amorphous InGaZnO4 generated with a cooling rate of 270 K/ps, O atom (bonded to 2 In and 2 Zn; 2.74 Å from the defect) at an O vacancy holding two H (charge +2; as one H on metal and a hydroxyl; the missing O was bonded to 2 Ga and 1 Zn; nearest metals Ga at 1.8 Å, Zn at 1.9 Å, Ga at 2.4 Å, In at 2.8 Å and Zn at 3.6 Å) by HSE06 on r2SCAN geometries (remark: such values missed their lab check; a learned potential made the glass; includes a lasting rearrangement of the glass) => ¹⁷O quadrupole coupling C_Q (eQV_zz/h) -2.52 MHz
Σ43 (761)[-111] symmetric tilt grain boundary in bcc Mo by r2SCAN meta-GGA (remark: this method missed its lab check) => specific grain boundary energy 1.662 J m-2, excess volume per unit area 0.15 Å
F⁺ fragment ion production via e⁻ + OsF3 → OsF2 + F⁺ + 2e⁻ in the gas phase by PBE0-D3(BJ)//ωB97X-D3(BJ) (remark: not checked against measurements) => thermochemical threshold Eth(0 K) 21.16 eV
N on O's site in amorphous In-Ga-Zn oxide (In:Ga:Zn = 10:1:1), charge 0, with N bonded to In at 2.05 Å, In at 2.12 Å, In at 2.16 Å by r2SCAN meta-GGA (remark: a learned potential made the glass) => Bader charge of that N -1.11 e